According to r2SCAN, from the optical spectrum, Sr3NdO4 in Pm-3m has a plasma energy of the free electrons of 3.86 eV. According to HSE06, zinc-blende GeSi has a formation energy of 0.02 eV per atom. At the r²SCAN level, InAlO3 in R3c shows a shear modulus of 108 GPa and a Young's modulus of 273 GPa. According to r²SCAN, HBO2 in C2 has a static dielectric constant of 6.5. In experiments on HBO2 (HBO2-II, P21/c), the static permittivity is 4.21 (ceramic, 94.7% dense, cold sintered, microwave frequency). According to PBEsol, actinium oxide in C2/m has a formation energy of -3.34 eV per atom. At the r2SCAN, from the optical spectrum level, LaTeS in P4/nmm shows a plasma energy of the free electrons of 5.28 eV. At the r2SCAN+U level, MgVO2 in I4_1/amd shows a free path beyond which half of the heat is carried at 300 K by the Boltzmann equation in r2SCAN+U of 68.8 nm and a share of the heat-carrying phonons' scattering that is by four-phonon collisions at 300 K by the Boltzmann equation in r2SCAN+U of 5.7 %. According to r²SCAN, Fe6Ge16Si3 in R-3m has a bulk modulus of 88 GPa. At the PBEsol level, beryllium molybdate in F-43m shows a volume of 19.7 Å³ per atom. At the r²SCAN level, Po2Te in C2/m shows a spin polarisation of the current, negative for the minority spin of 0.00 %, a lowest plasma frequency of any direction of 0.30 eV, a highest plasma frequency of any direction of 0.96 eV, a resistivity times mean free path of 394.6 10⁻¹⁶ Ω m², a resistivity times mean free path, along the best axis of 273.1 10⁻¹⁶ Ω m² and a root-mean-square Fermi velocity of 4.39 10⁵ m/s. According to r²SCAN, LuIrGe in Pnma has a net magnetic moment of 0.00 μB per atom. According to r2SCAN with independent particles and HSE06's gap, at long wavelengths, YZr5O12 in P1 has a long-wave birefringence by independent particles of 0.176 and a long-wave refractive index by independent particles of 2.18. At the r2SCAN+U level, trirutile-type nickel tantalate shows a lowest optical vibration at Γ of 28 cm⁻¹. According to Boltzmann equation in r2SCAN, phenacite (beryllium silicate) (temperature: 300, grain: 1000) has a mean lattice thermal conductivity at 300 K by the Boltzmann equation in r2SCAN of 60.47 W/(m K), a lattice thermal conductivity in its worst direction at 300 K by the Boltzmann equation in r2SCAN of 50.23 W/(m K), a ratio of the best direction's lattice thermal conductivity to the worst's at 300 K by the Boltzmann equation in r2SCAN of 1.61, a mean width of the phonons, as a share of their frequency, at 300 K by the Boltzmann equation in r2SCAN of 0.31 %, a share of the lattice thermal conductivity that is tunnelling between modes at 300 K by the Boltzmann equation in r2SCAN of 1.42 % and a mean lattice thermal conductivity in grains of 1000 nm at 300 K by the Boltzmann equation in r2SCAN of 47.56 W/(m K). According to HSE06+D3, vanadium disulfide in P6_3/mmc has a net magnetic moment of 0.00 μB per atom. At the r²SCAN level, Ti2CoRu2IrAl2 in R3m shows a volume of 13.4 Å³ per atom.